## cubic Ra2CaMoO6 (Fm-3m)
r2SCAN results
ΔHf: -2.89 eV/atom

## monoclinic CON2S2 (C2/c)
r2SCAN+rVV10 results
ΔHf: 0.01 eV/atom

## triclinic NiZrSnO6 (P-1)
r2SCAN+U+rVV10 results
ΔHf: -2.06 eV/atom

## triclinic YTi4N5 (P-1)
r2SCAN results
ΔHf: -1.84 eV/atom

## rhombohedral CSb7 (R3m)
r2SCAN+rVV10 results
ΔHf: 0.45 eV/atom

## trigonal Ba6Zn4N3 (P-3), spin-restricted
r2SCAN results
ΔHf: -0.43 eV/atom

## monoclinic ScIrSbTe5 (C2/m)
r2SCAN+rVV10 results
ΔHf: -0.55 eV/atom

## monoclinic NiNb2N4 (P2/c)
r2SCAN results
ΔHf: -0.72 eV/atom

## MgZrO3 (R3c)
r2SCAN results
ΔHf: -3.39 eV/atom

## AgNiPS4 (P1)
r2SCAN+rVV10 results
ΔHf: -0.32 eV/atom

## RuPSe (P21/c)
r2SCAN+rVV10 results
ΔHf: -0.56 eV/atom

## Be3Sb2P4 (P21)
r2SCAN+rVV10 results
ΔHf: -0.19 eV/atom

## cubic RaSiF6 (F-43m)
r2SCAN results
ΔHf: -3.77 eV/atom

## Rb2AgO(NO3) (Pmm2)
r2SCAN results
ΔHf: -0.91 eV/atom

## hexagonal Y3O5 (P6_3/mcm)
r2SCAN results
ΔHf: -3.44 eV/atom

## hexagonal CaLa3Mg5 (P-6m2)
r2SCAN results
ΔHf: -0.09 eV/atom